Computed values

At the r²SCAN level, a freestanding sheet of In2STe2 (remark: doubtful) shows a work function of 5.85 eV.
At the GGA-PBE level, a freestanding sheet of HfNbS4 (-2% biaxial strain in its plane) shows a work function of 5.43 eV.
According to GGA-PBEsol, a freestanding sheet of MoNbS2Se2 (remark: doubtful) has a work function of 5.68 eV.
At the LDA level, a freestanding sheet of Ge3SSe5 (remark: doubtful) shows a work function of 5.71 eV.